| formula | space group | system | functional | result |
|---|---|---|---|---|
| monoclinic zirconia | P21/c, No. 14 | Si–Cl defect pair (Si_{Zr}–Cl_{O}), charge +1, at a 3-fold site of O, C1 symmetry, atom: the defect's Si, with 5 O and 1 Cl as neighbours | r2SCAN | on-site force constant along the stiffest axis (all other atoms fixed) 28.7 eV/Å²; on-site force constant along the intermediate principal axis (all other atoms fixed) 22.1 eV/Å²; on-site IFC (softest axis, other atoms fixed) 20.5 eV/Å² |
| ZrSiO4 | I41/amd | vacancy of Si next to interstitial H, charge -3, C1 but nearly Cs symmetry, atom: the defect's H, with 1 O as neighbours | r2SCAN | on-site force constant along the stiffest axis (all other atoms fixed) 41.7 eV/Å²; on-site force constant along the intermediate principal axis (all other atoms fixed) 3.61 eV/Å²; on-site IFC (softest axis, other atoms fixed) 0.75 eV/Å²; EZP(H) − EZP(D) in the harmonic approximation 84 meV |
| 3C-SiC | F-43m | B on Si's site next to C on Si's site, 3C polytype, charge 0, Cs symmetry, atom: the defect's C, with 4 C as neighbours | r2SCAN | on-site force constant along the stiffest axis (all other atoms fixed) 25.8 eV/Å²; on-site force constant along the intermediate principal axis (all other atoms fixed) 21.0 eV/Å²; on-site IFC (softest axis, other atoms fixed) 17.1 eV/Å² |
| molybdenite (molybdenum disulfide) | P63/mmc, No. 194 | Cl–C defect pair (Cl_{S}–C_{S}), 2H polytype, at the measured lattice, charge 0, C3v symmetry, atom: the defect's C, with 3 Mo as neighbours | r2SCAN | on-site force constant along the stiffest axis (all other atoms fixed) 15.7 eV/Å²; on-site force constant along the intermediate principal axis (all other atoms fixed) 15.3 eV/Å²; on-site IFC (softest axis, other atoms fixed) 14.2 eV/Å² |
| alpha-alumina | - | N–Mg defect pair (N_{O}–Mg_{Al}), charge +1, C1 symmetry, atom: the defect's N, with 1 O, 2 Al and 1 Mg as neighbours | r2SCAN | on-site force constant along the stiffest axis (all other atoms fixed) 27.9 eV/Å²; on-site force constant along the intermediate principal axis (all other atoms fixed) 20.0 eV/Å²; on-site IFC (softest axis, other atoms fixed) 11.5 eV/Å² |
| gallium nitride | - | S–Be defect pair (S_{N}–Be_{Ga}), charge 0, Cs symmetry, atom: the defect's Be, with 3 N and 1 S as neighbours | r2SCAN | on-site force constant along the stiffest axis (all other atoms fixed) 11.8 eV/Å²; on-site force constant along the intermediate principal axis (all other atoms fixed) 11.2 eV/Å²; on-site IFC (softest axis, other atoms fixed) 10.9 eV/Å² |
| tungstenite (tungsten disulfide) | P63/mmc, No. 194 | N–C defect pair (N_{S}–C_{S}), 2H polytype, at the measured lattice, charge -1, C3v symmetry, atom: the defect's N, with 1 C and 3 W as neighbours | r2SCAN | on-site force constant along the stiffest axis (all other atoms fixed) 21.4 eV/Å²; on-site force constant along the intermediate principal axis (all other atoms fixed) 21.2 eV/Å²; on-site IFC (softest axis, other atoms fixed) 14.2 eV/Å² |
| C-type yttrium oxide | - | O–Si defect pair (O_{i}–Si_{Y}), charge -1, C1 symmetry, atom: the defect's O, with 1 Si, 3 Y and 6 O as neighbours | r2SCAN | on-site force constant along the stiffest axis (all other atoms fixed) 38.0 eV/Å²; on-site force constant along the intermediate principal axis (all other atoms fixed) 14.4 eV/Å²; on-site IFC (softest axis, other atoms fixed) 12.6 eV/Å² |